{"formula": "YScAl2N4", "sg": "P2/m", "case": "Zn substituting for Al (site 1 of 2), 1 in 8", "xc": "mBJ", "remark": "doubtful: the moment doesn't fit the electron count, so bands are partly filled on this k-mesh", "calculated largest energy gap near the Fermi level [eV]": 1.694, "calculated HOMO-LUMO gap [eV]": 0.000}
{"formula": "3R-Nb2CS2", "xc": "DFT (r2SCAN)", "electronic DOS in a window of about ±0.4 eV centered on the Fermi energy [states/eV per atom]": 0.275}
{"formula": "ilmenite-type nickel(II) titanate(0001) surface", "case": "18.4 Å film", "xc": "PBEsol+U", "magnetization M [μB per atom]": 0.40}
{"formula": "HfGeO4 (hafnium germanate)", "sg": "Cmmm", "case": "(100) surface plane, 6.6 Å film", "xc": "DFT (PBE)", "CBM depth below vacuum [eV]": 6.37}
{"formula": "ZrGeSi4N8", "sg": "C2/m", "xc": "DFT (r2SCAN)", "remark": "doubtful: it includes the strain energy of another functional's geometry", "energy relative to the composition-weighted average of GeSi2N4 and ZrSi2N4 in their Imma forms [meV per atom]": 36.42}
{"formula": "ordered Hg0.25Zn0.75S(11-20) surface", "sg": "P3m1", "case": "5.8 Å film", "xc": "DFT (PBEsol)", "avg. NN distance rNN [Å]": 2.294, "slab thickness d between the centres of the outermost atoms [Å]": 4.505, "closest atom–atom distance [Å]": 2.235}
{"formula": "silver perrhenate scheelite", "xc": "DFT (PBE)", "remark": "doubtful", "avg. NN distance rNN [Å]": 1.879, "cell parameter along the c axis [Å]": 11.58, "average distance between Re and its 4 nearest neighbours [Å]": 1.749, "expt.": "c = 11.81 Å (scheelite type)"}
{"formula": "Fe3Ni2", "sg": "R-3m", "case": "(0001) surface, 8.1 Å film", "xc": "EAM (force field)", "surface energy [J m⁻²]": 1.99}